Simulation summary

Within RPBE, a 4-atom Al cluster on Cu(100) (unreacted with the surface) (remark: the same calculation in r2SCAN+rVV10 missed its lab check; a larger cell may hold a lower, longer shape) is found to have an energy of the heaped or upright form less the flat-lying form of 1.41 eV.